Calculated properties

Within DFT-PBEsol, CrCo8 (I4/mmm, #139) (remark: doubtful) is found to have a lowest ω_opt(Γ) (< 0 if imaginary) of 177.8 cm^-1.